1. GaNa₃GeO₅ (Pna2₁): r²SCANh atomic volume 13.4 Å³ per atom
2. NiCuKO₃ (C2/c): DFT-r2SCAN ρ_calc 4.23 g/cm^3, E_coh 4.11 eV/atom
3. CdBaCs₂F₆ (Fm3̄m), spin-restricted: DFT-r2SCAN theoretical smallest valence-to-conduction band separation at the same k-point 6.19 eV
4. Cs₃NiO₆ (P1̄): DFT-r2SCAN ρ_calc 4.07 g/cm^3, formation energy ΔEcp relative to the most competing phases 29 meV per atom, E_coh 3.44 eV/atom
5. Al₃Ni₄Fe (Im3̄m): DFT-r2SCAN ρ_calc 6.62 g/cm^3, E_coh 4.77 eV/atom, total density of states (TDOS) at EF 0.447 per eV per atom
6. ordered Sr₀.₅Ca₀.₅F₂ (I4₁/amd): DFT-HSE06 theoretical E_gap 9.17 eV
7. CrICl (C2/c): r²SCAN+U maximum altermagnetic spin splitting 0.23 eV, mean altermagnetic spin-splitting energy ⟨ΔE⟩ 0.036 eV, E(lowest non-altermagnetic order) − E(lowest altermagnetic order) 1.9 meV per magnetic atom
8. BaAg₂C₄N₄ (I4/mmm), compare: mixture: DFT (LDA) LDA equilibrium volume 18.10 Å³ per atom, E_f (LDA) 0.062 eV/atom
9. TiMoF6 (P21/c): r²SCAN+U E_form -3.24 eV/atom
10. V₆O₇ (Fm3̄m): DFT-r2SCAN magnetic moment per atom 0.02 μB/atom
11. GaRbTe₂ (I4/mcm): DFT-PBE magnetic moment per atom 0.00 μB/atom
12. Co₂Fe₂B₃P (P2₁/m): DFT-r2SCAN maximum local magnetic moment 1.74 μB, μ_0M_s 0.00 T, Fermi-level spin polarization magnitude 0.0 %, E(lowest non-FM order) − E(FM) -52 meV per magnetic atom
13. SiC (Pmn2₁): DFT-HSE06 theoretical E_gap 2.10 eV [experiment: SiC (4H, P63mc): band gap 3.2 eV (298 K)]
14. TiNi₂S₃ (P6₃/mmc): r²SCAN+rVV10 atomic volume 14.2 Å³ per atom
15. NpBiTe (I4/mmm): r²SCAN+rVV10 magnetic moment per atom 0.00 μB/atom
16. Cu₂BaO₃ (I4₁/amd): DFT-r2SCAN maximum local magnetic moment 0.56 μB, μ_0M_s 0.00 T, E(lowest non-FM order) − E(FM) -52 meV per magnetic atom